| formula | symmetry | system | functional | remark | result |
|---|---|---|---|---|---|
| ZrTiN2 | P3m1, no. 156 | neutral V_Zr defect, 36-atom cell, from the pure elements | PBE | - | defect formation energy 3.5 eV |
| γ-Ge3N4 | Fd-3m | - | MACE-MPA-0 (machine-learned potential) | - | V/N 10 Å3/atom |
| HfZr | P-3m1 | - | PBEsol | doubtful | V/N 22 Å3/atom |
| zinc blende SiGe | F-43m, no. 216 | (110) surface plane, 5.9 Å film, hydrogen-capped | PBE0@PBE | - | conduction band minimum below the vacuum level 2.6 eV |